With DFT (PBEsol), we obtain for Al substituting for Si (site 2 of 2) in Mg2Si [P-62m] (1 in 18) a substitution energy E_sub of 0.63 eV.
Calculations on a Hf-for-Sc substitution (14-fold site) in intermetallic Sc4PtPd2Zn [R-3m] (1/16 substitution) with r2SCAN+SOC (remark: doubtful: it includes the strain energy of another functional's geometry) yield a substitution energy E_sub of 0.58 eV.
With DFT (PBEsol), we obtain for a Si-for-As substitution (next to 1 Ca, 3 Y and 2 Zr) in CaY2ZrAs4 (calcium yttrium zirconium arsenide) [P2/m] (1/16 substitution) a substitution energy E_sub of 1.91 eV.
With r2SCAN-L, we obtain for a Bi-for-Cd substitution in CdCu2GeS3Se [Cm] (1/4 substitution) (remark: doubtful: it includes the strain energy of another functional's geometry) a substitution energy E_sub of 2.04 eV.